At the r²SCAN level, ScZr3C2S2 (space group P3m1) shows a C11 of 307 GPa, a C12 of 84.5 GPa, a C13 of 88.2 GPa, a C33 of 320 GPa, a C44 of 126 GPa and a C14 of 3.3 GPa.

According to r²SCAN, La5ScIn6 (space group Immm) has a C11 of 88.8 GPa, a C12 of 46.1 GPa, a C13 of 17.6 GPa, a C22 of 74.4 GPa, a C23 of 44.4 GPa and a C33 of 99.5 GPa.

At the r²SCAN+U level, Sr2BiNiO6 (space group I4/m) shows a C16 of -13.5 GPa.

At the r²SCAN+U level, BaMnV2O8 (space group C2/m) shows a C11 of 78.7 GPa, a C12 of 41.0 GPa, a C13 of 24.4 GPa, a C22 of 177 GPa, a C23 of 57.0 GPa and a C33 of 114 GPa.

At the r²SCAN+rVV10 level, C16H48Si8 (space group P-1) shows a C45 of -0.6 GPa, a C46 of -0.4 GPa and a C56 of 0.1 GPa.

At the r²SCAN level, Ag2Au3Zn3 (space group Immm) shows a C44 of 14.2 GPa, a C55 of 45.7 GPa and a C66 of 53.1 GPa.

At the r²SCAN level, NaCr5Se8 (space group C2/m) shows a C46 of 7.9 GPa.

At the r²SCAN level, Ca3Si2As4 (space group C2/c) shows a C11 of 99.7 GPa, a C12 of 38.2 GPa, a C13 of 20.5 GPa, a C22 of 102 GPa, a C23 of 18.9 GPa and a C33 of 109 GPa.